Calculated properties

With r2SCAN+rVV10, we obtain for Ca2Al2O5 (Immm) (remark: doubtful: it includes the strain energy of another functional's geometry) a formation energy per atom of -3.0 eV/atom. In the lab, Ca2Al2O5 (amorphous) shows a formation enthalpy of -695 kcal/mol (298 K, glass).